Calculated properties

ZrTiCl8 (space group P2), +1.5% biaxial strain in the (001) plane by r2SCAN+D3(BJ) => a-axis length 6.162 Å, cell length b 7.370 Å, cell length c 6.179 Å, density ρ 2.644 g/cm³, ⟨d<sub>NN</sub>⟩ 2.326 Å, smallest first-neighbour distance of titanium 2.180 Å